First-principles data

crystal	symmetry	system	method	remark	surface formation energy [J m⁻²]
CrPd8 (100) surface	I4/mmm, tetragonal	8.2 Å thin film	DFT-HSE06	not the ground state; doubtful: it includes the strain energy of another functional's geometry	1.6
Ga3AlBAs5	Cm	(010) surface, 5.8 Å film	r2SCAN+D3(BJ)	-	0.9
Ta3Ga2N (001) surface	P4_132, cubic	7.0 Å thin film	DFT-HSE06	doubtful: it includes the strain energy of another functional's geometry	2.4
Sc2Ni6B (111) surface	Fm-3m, cubic	13.0 Å thin film	DFT-r2SCAN	-	1.8
YRhAu2 (100) surface	I4/mmm, tetragonal	4.0 Å thin film	PET-OMat-S (machine-learned potential)	-	1.2
Mg2CuNiGe2 (010) surface	Ibam, orthorhombic	12.3 Å thin film	DFT-HSE06	doubtful: it includes the strain energy of another functional's geometry	0.9
CaPd4In2 (100) surface	P4_2/mnm, tetragonal	7.8 Å thin film	DFT-r2SCAN	-	1.2
HfAgGe2 (101) surface	P4/nmm, tetragonal	7.1 Å thin film	SevenNet-l3i5 (machine-learned potential)	-	1.2
Nb8Ge (010) surface	Fmmm, orthorhombic	9.7 Å thin film	HISS	doubtful: it includes the strain energy of another functional's geometry	2.9
Sr4Ca3Zn2 (010) surface	C2/m, monoclinic	4.2 Å thin film	WC	doubtful: it includes the strain energy of another functional's geometry	0.7
Sc3AsTe2 (010) surface	C2/c, monoclinic	12.0 Å thin film	PET-OMAD-S (machine-learned potential)	-	1.2
Nb8In	I4/mmm	(100) surface, 14.7 Å film	DFT-HSE06	doubtful: it includes the strain energy of another functional's geometry	2.7
LiCaCoH6 (110) surface	F-43m, cubic	9.4 Å thin film	vdW-DF-C09	-	0.8
Ra2YMoO6	Fm-3m	(110) surface, 6.0 Å film	DFT-PBEsol	-	1.2
Hf4TiC5	I4/m	(100) surface, 7.2 Å film	DFT-HSE06	doubtful: it includes the strain energy of another functional's geometry	2.5
SrCuAs (11-20) surface	P6_3/mmc, hexagonal	8.4 Å thin film	r2SCAN+SOC	doubtful: it includes the strain energy of another functional's geometry	0.9